chalcopyrite InLiTe2 / HSE06 / calculated minimum direct band gap 2.28 eV / ρ_calc 4.68 g/cm³ / formation energy with respect to competing phases -62 meV/atom [measured: band gap 1.5 eV (tetragonal, direct), density 4.87 g/cm³ (tetragonal)]
monoclinic AuTlS2 in C2/c, monoclinic / HSE06 / calculated minimum direct band gap 1.35 eV
Mg3Au in P-3c1 / r2SCAN / ΔE_f -0.43 eV per atom
Rb2Se3 in Cmc21 / PBE / ΔE_f -0.81 eV per atom